First-principles data

We ran HSE06 on the Pd$_\text{Fe}$ defect in FeIr$_3$ (P4/mmm) (on 1 of 8 sublattice sites) (remark: doubtful) and found that its cell spin magnetic moment is 4.975 μB.
When the Hf$_\text{In}$ defect in chalcopyrite AgInTe$_2$ (on 1 of 8 sublattice sites) is calculated with r2SCAN, the cell spin magnetic moment is 0.926 μB and the largest atomic spin magnetic moment is 0.393 μB.
We ran WC on the Sn$_\text{Sb}$ defect in Sr$_3$BSbO$_3$ (P6$_3$/mmc) (on 1 of 6 sublattice sites) and found that its cell spin magnetic moment is 1 μB and its largest atomic spin magnetic moment is 0.540 μB.
When the Si$_\text{Cr}^{0}$ defect in VCrFeSi (F-43m) (32-atom host supercell) is calculated with MS-B86bl (remark: doubtful), the cell spin magnetic moment is 3.993 μB.
When Ir substituting for Si in cubic CaSiO3 perovskite (Pm-3m) (1 in 7) is calculated with TM, the cell spin magnetic moment is 1 μB and the largest atomic spin magnetic moment is 0.562 μB.
When the Sb$_\text{V}$ defect in VMoO$_5$ (P4/n) (on 1 of 4 sublattice sites) is calculated with r2SCAN+rVV10, the cell spin magnetic moment is 2 μB and the largest atomic spin magnetic moment is 0.625 μB.
We ran optPBE-vdW on the Ni$_\text{Mn}$ defect in namansilite (NaMnSi$_2$O$_6$) (on 1 of 4 sublattice sites) and found that its cell spin magnetic moment is 13 μB and its largest atomic spin magnetic moment is 3.559 μB.
We ran HSE06 on Bi substituting for Cu in Mg4CuO5 (I4/mmm) (1 in 5) and found that its cell spin magnetic moment is 3 μB and its largest atomic spin magnetic moment is 0.561 μB.
When the N$_\text{O}$ defect (3-fold site) in M'-YTaO$_4$ (P2/c) (12.5% N-doped) is calculated with PBEsol, the cell spin magnetic moment is 1 μB and the largest atomic spin magnetic moment is 0.480 μB.
When F substituting for O (site 5 of 6) in K2Cu3Se4O12 (P-1) (1 in 24) is calculated with r2SCAN, the cell spin magnetic moment is 5 μB and the largest atomic spin magnetic moment is 0.695 μB.
When the V$_\text{P}^{0}$ defect (site 1 of 3) in Ga$_6$AlP$_3$As$_4$ (Cm) (42-atom host supercell) is calculated with r2SCAN (remark: doubtful), the cell spin magnetic moment is 0.333 μB and the largest atomic spin magnetic moment is 0.046 μB.
When the Co$_\text{Ru}$ defect in RuRhNi$_2$Al$_4$ (P4/mmm) (on 1 of 4 sublattice sites) is calculated with HISS (remark: doubtful), the cell spin magnetic moment is 5.354 μB.
When the Mg$_\text{i}^{0}$ defect in CaMg$_2$S$_3$ (P-3m1) (24-atom host supercell) is calculated with PBEsol (remark: doubtful), the cell spin magnetic moment is 0.222 μB and the largest atomic spin magnetic moment is 0.074 μB.
When S substituting for Cl in ReCl2Br2 (Immm) (1 in 12) is calculated with TASK, the cell spin magnetic moment is 1.004 μB and the largest atomic spin magnetic moment is 1.865 μB.
When the S$_\text{Cl}$ defect in TlCoBiCl$_6$ (P312) (on 1 of 18 sublattice sites) is calculated with r2SCAN, the cell spin magnetic moment is 10 μB and the largest atomic spin magnetic moment is 2.696 μB.
We ran PBEsol+U on the Zn$_\text{Al}$ defect in K$_2$H$_2$AlOF$_5$ (Cmcm) (on 1 of 4 sublattice sites) and found that its cell spin magnetic moment is 1 μB and its largest atomic spin magnetic moment is 0.181 μB.